Computed values

r2SCAN+U shifted to the HSE06 gap gives monoclinic CsCeCr2O8 (C2/m, No. 12) a n(0) of 1.82, a clamped-ion dielectric permittivity ε(∞) of 3.32, a n at 589 nm of 1.87, a birefringence Δn at long wavelengths of 0.047, a birefringence Δn at 589 nm of 0.087 and an E_onset (direct absorption, α = 1/μm) of 2.07 eV. r2SCAN+rVV10 shifted to the HSE06 gap gives monoclinic Bi2RhS4Cl (C2/m, No. 12) a n(0) of 3.30, a clamped-ion dielectric permittivity ε(∞) of 10.9, a n at 589 nm of 4.31, a birefringence Δn at long wavelengths of 0.658, a birefringence Δn at 589 nm of 1.671 and an E_onset (direct absorption, α = 1/μm) of 1.66 eV. r2SCAN+rVV10 shifted to the HSE06 gap predicts that CsNaSrCl4 (P21/m) has a n(0) of 1.60, a clamped-ion dielectric permittivity ε(∞) of 2.57, a n at 589 nm of 1.62, a birefringence Δn at long wavelengths of 0.020, a birefringence Δn at 589 nm of 0.021 and a V-number of 47. r2SCAN+rVV10 shifted to the HSE06 gap predicts that KCeI4 (C2/m) has a n(0) of 1.79, a clamped-ion dielectric permittivity ε(∞) of 3.22, a n at 589 nm of 1.83, a birefringence Δn at long wavelengths of 0.058, a birefringence Δn at 589 nm of 0.066 and a V-number of 32. r2SCAN shifted to the HSE06 gap predicts that trigonal YCuSe2 (P3m1, No. 156) has a n(0) of 2.78, a clamped-ion dielectric permittivity ε(∞) of 7.75, a n at 589 nm of 3.14, a birefringence Δn at long wavelengths of 0.012, a birefringence Δn at 589 nm of 0.019 and an E_onset (direct absorption, α = 1/μm) of 2.52 eV. r2SCAN shifted to the HSE06 gap predicts that rhombohedral La(HCO2)3 (R3m, No. 160) has a n(0) of 1.69, a clamped-ion dielectric permittivity ε(∞) of 2.84, a n at 589 nm of 1.70, a birefringence Δn at long wavelengths of 0.014, a birefringence Δn at 589 nm of 0.018 and a V-number of 52. r2SCAN shifted to the HSE06 gap predicts that monoclinic Ca4UN4 (C2/m, No. 12) has a n(0) of 2.55, a clamped-ion dielectric permittivity ε(∞) of 6.48, a n at 589 nm of 2.64, a birefringence Δn at long wavelengths of 0.219, a birefringence Δn at 589 nm of 0.376 and an E_onset (direct absorption, α = 1/μm) of 1.30 eV. r2SCAN+rVV10 shifted to the HSE06 gap gives monoclinic KSb5S8 (Pc, No. 7) a n(0) of 2.97, a clamped-ion dielectric permittivity ε(∞) of 8.83, a n at 589 nm of 3.49, a birefringence Δn at long wavelengths of 0.381, a birefringence Δn at 589 nm of 0.637 and an E_onset (direct absorption, α = 1/μm) of 2.25 eV. r2SCAN shifted to the HSE06 gap gives La2MgO2Se2 (P-4m2) a n(0) of 2.26, a clamped-ion dielectric permittivity ε(∞) of 5.09, a n at 589 nm of 2.35, a birefringence Δn at long wavelengths of 0.062, a birefringence Δn at 589 nm of 0.074 and a V-number of 18. r2SCAN+rVV10 shifted to the HSE06 gap gives Zn3SbI3 (Pm) a n(0) of 2.41, a clamped-ion dielectric permittivity ε(∞) of 5.82, a n at 589 nm of 2.63, a birefringence Δn at long wavelengths of 0.015, a birefringence Δn at 589 nm of 0.065 and an E_onset (direct absorption, α = 1/μm) of 2.53 eV. r2SCAN+U shifted to the HSE06 gap predicts that orthorhombic MgZnMnSiO6 (Cmce, No. 64) has a n(0) of 1.93, a clamped-ion dielectric permittivity ε(∞) of 3.72, a n at 589 nm of 1.99, a birefringence Δn at long wavelengths of 0.040, a birefringence Δn at 589 nm of 0.032 and a V-number of 20. r2SCAN+rVV10 shifted to the HSE06 gap predicts that triclinic C11H9N3O (P-1, No. 2) has a n(0) of 1.86, a clamped-ion dielectric permittivity ε(∞) of 3.47, a n at 589 nm of 1.94, a birefringence Δn at long wavelengths of 0.555, a birefringence Δn at 589 nm of 0.655 and a V-number of 15.